Computed values

* bilayer of α-In2Se3-type Al2Te3 (fourfold side up) on α-In2Se3-type Al2Te3 (fourfold side down) sliding from AbBcA BcAaB to AbBcA CaBbC stacking, atomic planes listed from the bottom, A/B/C for anions and a/b/c for cations: DFT-LDA (remark: not checked against measurements; a change to the β form may be easier than sliding) sliding barrier (out of AbBcA BcAaB stacking) 33.35 meV per unit cell, sliding barrier per area (out of AbBcA BcAaB stacking) 2.365 meV/Å², sliding barrier (out of AbBcA CaBbC stacking) 12.91 meV per unit cell
* bilayer GaS (parallel, AbbA BccB → AbbA CaaC sliding), compressive normal stress of 2 GPa across the layers, letters run bottom to top, capital letters denote anions: optB86b-vdW (remark: not checked against measurements; this method probably binds layers somewhat too strongly) sliding barrier 28.59 meV per unit cell, sliding barrier per area 2.558 meV/Å²